Computed values

ordered Ta5Ge2.5Si0.5 [Fmm2], +2.4% biaxial strain parallel to (001); MACE-MPA-0 (machine-learned potential); energy relative to the unstrained structure: 22.43 meV per atom; ⟨σ∥⟩ (tension positive): 8.666 GPa
ordered Hf0.6Ti0.4N [R-3m], (0001) in-plane biaxial strain of -2.25%, no out-of-plane cell relaxation; GGA-PBEsol (remark: doubtful); energy relative to the unstrained structure: 23.83 meV per atom